Simulation summary

formula & symmetry & case & functional & result \\
\hline
CdZn5 & P-62m & - & r2SCAN meta-GGA & calculated band gap 0.00 eV \\
Mn3Sn2Se2 & R-3m & ferromagnetic & DFT (PBEsol) & net magnetic moment 0.75 μB per atom \\